DFT results

diamond (C), Na substitutional, defect charge -2, electron spin 1/2, point symmetry close to C_3v / DD-PBE0 on HSE06 geometries / spin population summed over all C atoms 0.95 electrons / spin population summed over all Na atoms 0.05 electrons